DFT results

CuBeP (space group P4/nmm, #129); r²SCAN; volume 12.5 Å³ per atom
SrNi₆P₂ (space group Cmmm, #65); r²SCAN; log moment slope with log volume 0.37; hydrostatic bulk modulus 93.3 GPa
Cu₅In (space group P-62m, #189); r²SCAN; nearest neighbours (Cu–Cu) 2.55 Å; nearest neighbours (Cu–In) 2.66 Å
Ca₂GaIrO₆ (space group P2₁/c, #14); r²SCAN; shear modulus 78.4 GPa; Young's modulus 205 GPa; Poisson ratio 0.31; density 6.50 g/cm³; hydrostatic bulk modulus 181 GPa; universal anisotropy index 0.17
C₁₇H₁₁BrN₂ (space group P-1, #2); r2SCAN+rVV10; mean Bader charge (C) 0.11 e; mean Bader charge (H) 0.07 e; mean Bader charge (N) -1.32 e; mean Bader charge (Br) -0.05 e
Ti₂CrCu (space group P4/mmm, #123); r²SCAN; nearest neighbours (Ti–Cr) 2.65 Å; nearest neighbours (Ti–Cu) 2.67 Å
Y₄PtS₂ (space group Cmcm, #63); r²SCAN; states at Fermi level with spin-orbit coupling 0.47 per eV per atom; cohesive energy with spin-orbit coupling 5.62 eV/atom
NaPa(AsO₄)₂ (space group I-4m2, #119); r²SCAN; electrons per atom (filled shells, Pa 6d) 1.5; band centre from the valence band top (filled shells, Pa 6d) -3.43 eV; electrons per atom (filled shells, Pa 5f) 1.4; band centre from the valence band top (filled shells, Pa 5f) -1.90 eV; electrons per atom (filled shells, As 4s) 0.6; band centre from the valence band top (filled shells, As 4s) -7.90 eV
CsDy(SeO₄)₂ (space group P-3, #147); r²SCAN; mean electron mass 0.63 electron masses
Ag₂SnBi (space group P4/mmm, #123); r²SCAN; nearest neighbours (Ag–Ag) 2.94 Å; nearest neighbours (Ag–Sn) 3.06 Å; nearest neighbours (Ag–Bi) 3.22 Å
BaPtCl₄ (space group I-4m2, #119); r2SCAN+rVV10; electron density of states mass 2.3 m_e; effective density of conduction states at 300 K 8.7e+19 per cm³; distance to the next conduction band 3.12 eV; hole mass 8.1 m_e; hole density of states mass 14 m_e; effective density of valence states at 300 K 1.3e+21 per cm³
CaIr₂B₂ (space group Fddd, #70); r²SCAN; mean Bader charge (Ca) 1.47 e; mean Bader charge (Ir) -0.86 e; mean Bader charge (B) 0.12 e
GdPdAl (space group P-62m, #189); r²SCAN; states at the Fermi level per eV per atom of its element (Gd 5d) 0.69; states at the Fermi level per eV per atom of its element (Gd 4f) 0.043; states at the Fermi level per eV per atom of its element (Pd 4d) 0.17; states at the Fermi level per eV per atom of its element (Al 3p) 0.54
C₉H₈Br₂O (space group P2₁/c, #14); r2SCAN+rVV10; hole mass (along b) 1.7 m_e; hole mass (along a) 6.1 m_e
LiPbUS₄ (space group Imma, #74); r²SCAN; distance to the next valence band of its spin 0.00 eV
Ta₂Nb₅V (space group I4/mmm, #139); r²SCAN; elastic constant (C11) 232 GPa; elastic constant (C12) 152 GPa; elastic constant (C13) 125 GPa; elastic constant (C33) 241 GPa; elastic constant (C44) 34.2 GPa; elastic constant (C66) 56.9 GPa
Sr₃Mg₂Zn₉ (space group Immm, #71); r²SCAN; unscreened plasma energy of free electrons 3.74 eV; least unscreened plasma energy over polarisations 3.49 eV; lowest plasmon 11.06 eV; plasmonic quality −ε1/ε2 at 633 nm 0.60; sunlight absorbed by an opaque piece 31 %; daylight through a 10 nm film 23 %
Ti₂CrCo (space group P4/mmm, #123); r²SCAN; volume 13.8 Å³ per atom
C3H5LiO2 (space group P21/c); r2SCAN+rVV10; mean Bader basin volume (Li) 3.0 Å³; mean Bader basin volume (H) 7.4 Å³; mean Bader basin volume (C) 7.9 Å³; mean Bader basin volume (O) 16.7 Å³
CsAgNpS₃ (space group Cmcm, #63); r2SCAN+rVV10; elastic constant (C44) 17.4 GPa; elastic constant (C55) 28.1 GPa; elastic constant (C66) 17.3 GPa
Ca3AlP3 (space group P21/c); r²SCAN; gap slope with pressure -49.4 meV/GPa; calculated gap slope with log volume 2.68 eV; calculated least direct gap slope with log volume 2.68 eV; hydrostatic bulk modulus 54.2 GPa
CaSc₂In₃ (space group P4/mmm, #123); r²SCAN; bulk modulus 56 GPa
Hf₂Pd₂Al (space group P4/mbm, #127); r²SCAN; quadrupole coupling size (Pd) 180 MHz; highest NQR line (Pd) 52.5 MHz; field gradient Vzz (Al) 1.73 ×10²¹ V/m²; field gradient's asymmetry (Al) 0.00; quadrupole coupling size (Al) 6.14 MHz; highest NQR line (Al) 1.84 MHz
La₆C₂N (space group C2/m, #12); r2SCAN+rVV10; states at the Fermi level per eV per atom of its element (La 5d) 0.75; states at the Fermi level per eV per atom of its element (La 4f) 0.079; states at the Fermi level per eV per atom of its element (C 2p) 0.11; states at the Fermi level per eV per atom of its element (N 2p) 0.070
SrAu2Zn3 (space group C2/m); r²SCAN; electrons per atom (filled shells, Au 5d) 9.8; band centre from the Fermi level (filled shells, Au 5d) -4.97 eV; electrons per atom (filled shells, Zn 3d) 10; band centre from the Fermi level (filled shells, Zn 3d) -7.64 eV
Y₂Rh₃Sn₅ (space group Cmc2₁, #36); r²SCAN; mean Bader basin volume (Y) 15.9 Å³; mean Bader basin volume (Rh) 22.2 Å³; mean Bader basin volume (Sn) 22.4 Å³
HgNpSnCl6 (space group P312); r2SCAN+rVV10; site moments (Np) 2.90 μB
Ba₂SrAlSi₂ (space group Ibam, #72); r²SCAN; nearest neighbours (Al–Si) 2.61 Å; nearest neighbours (Sr–Si) 3.18 Å; nearest neighbours (Ba–Si) 3.27 Å
germanium(IV) sulfate (space group R3, #146); HSE06; calculated least direct gap 5.02 eV; calculated band gap with spin-orbit coupling 5.01 eV
Y₂MgRhO₆ (space group P2₁/c, #14); r²SCAN; elastic constant (C46) -5.1 GPa
Zr₅NiPb₃ (space group P6₃/mcm, #193); r²SCAN; plasma frequency 2.85 eV; rms Fermi velocity 2.88 ×10⁵ m/s; resistivity times mean free path 18.7 ×10⁻¹⁶ Ω m²; lowest plasma frequency 1.73 eV; highest plasma frequency 4.29 eV; resistivity times mean free path along best axis 8.63 ×10⁻¹⁶ Ω m²
C7H6O2 (space group P21/c); r2SCAN+rVV10 shifted to the HSE06 gap; refractive index at 589 nm (along c) 1.54; refractive index at 589 nm (perpendicular to the bc plane) 1.95; refractive index at 589 nm (along b) 2.14